## AsSe<sub>2</sub> (space group C2/m)
r2SCAN + spin-orbit coupling results
remark: The undoped crystal's own electrons and holes change the coefficient by 10 μV/K or more up to 10¹⁹ per cm³ at 900 K, and the second set's often at heavier doping and lower temperature too. Those values hang on the gap, and on giving electrons and holes the same relaxation time. r2SCAN usually makes a gap too narrow. HSE06 gives these bands a gap of 1.08 eV
intrinsic carrier density at 600 K: 5.7e+16 per cm³
intrinsic carrier density at 900 K: 1.3e+18 per cm³

## Ag<sub>4</sub>ZrS<sub>4</sub> (space group I-42m)
DFT-HSE06 results
ε<sub>∞</sub>: 5.76
optical refractive index: 2.40
Δn: 0.088
optical reflectivity at photon energies below E<sub>g</sub>: 0.169
electronic polarisability: 30.5 Å³ per formula unit